Computed values

CaCu2AsP (space group P3m1)
functional: vdW-DF3-opt1
calculated Eg: 0.00 eV